Compound, Space group, Case, Theory, Remark, Result
Ga5AlN2P4, Cm, "C substituting for N (site 1 of 2), 1 in 6", DFT (r2SCAN), -, lattice constant a 13.63 Å; lattice constant b 3.587 Å; lattice constant c 8.662 Å; mean distance from the doped site to its 4 nearest neighbours 2.013 Å; change in volume per atom 0.161 %
monoclinic Fe2Co4PdPt5, "Cm, No. 8", -, DFT (PBEsol), -, formation energy 0.0 eV/atom
monoclinic Ba2OHI, "C2/m, No. 12", "(100) face, 6.1 Å thick", MACE-MPA-0 (machine-learned potential), -, surface energy 0.3 J/m2
tetragonal Y4Ge2N, "I4/mmm, No. 139", "silicon on the germanium site (Si_Ge), site fraction 1/10", hybrid DFT (HSE06), -, density of states within about 0.4 eV of the Fermi level 0.518 states/eV per atom
orthorhombic Ta3Ru4Cu, "Pmmm, No. 47", "neutral copper vacancy (V_Cu), 32-atom simulation cell", DFT (r2SCAN), -, density of states within about 0.4 eV of the Fermi level 0.377 states/eV per atom
Ti2FeRh5B2, P4/mbm, "neutral Fe-on-Ti antisite, 40-atom cell", hybrid DFT (HSE06), -, density of states within about 0.4 eV of the Fermi level 0.233 states/eV per atom; spin polarisation near the Fermi level -3.08 %; net spin moment of the cell 22.89 μB; largest spin moment on one atom 3.671 μB
monoclinic VPt4Pd2, "C2/m, No. 12", "(110) face, 7.0 Å thick", PET-MAD-S 1.6 (machine-learned potential), -, surface energy 1.9 J/m2
orthorhombic CsRbTe3, "Cmc2_1, No. 36", -, vdW-DF-cx, -, hole mass (harmonic mean over directions) 0.547 m_e
tetragonal dizinc titanate, -, "copper on the zinc site (Cu_Zn) (6-fold site), site fraction 1/8", hybrid DFT (HSE06), -, lattice constant a 6.011 Å; lattice constant c 8.368 Å; mean distance from the doped site to its 6 nearest neighbours 2.107 Å; change in volume per atom -0.217 %
tetragonal plutonium oxide chloride (PuOCl), "P4/nmm, No. 129", "(100) face, 7.9 Å thick", DFT (r2SCAN), doubtful: it includes the strain energy of another functional's geometry, surface energy 0.7 J/m2
orthorhombic Cd4Hg3Te7, "Imm2, No. 44", "neutral native cadmium interstitial (Cd_i), 28-atom simulation cell", DFT (PBEsol), -, largest shift of a host atom 2.722 Å
tetragonal Nb2Sn, "I4/mmm, No. 139", "neutral tin vacancy (V_Sn), supercell size: 27 atoms, chemical potential limit: Nb-rich", hybrid DFT (HSE06), doubtful: it includes the strain energy of another functional's geometry, formation energy 3.3 eV
tetragonal Hf2NiAg3, "P4mm, No. 99", "(110) face, 9.7 Å thick", DFT (PBEsol), -, work function 4.5 eV
triclinic ScHf5N5, "P-1, No. 2", "oxygen on the nitrogen site (O_N) (site 2 of 3), site fraction 1/15", DFT (r2SCAN), -, density of states within about 0.4 eV of the Fermi level 0.318 states/eV per atom
V3Mo3B4, C2, "Mn substituting for V (12-fold site), 1 in 9", HLE17, doubtful, density of states within about 0.4 eV of the Fermi level 0.428 states/eV per atom; spin polarisation near the Fermi level 9.32 %; net spin moment of the cell 4.335 μB; largest spin moment on one atom 3.429 μB
Y6As2P3Bi, C2, -, PET-OMAD-S (machine-learned potential), -, formation energy -1.5 eV/atom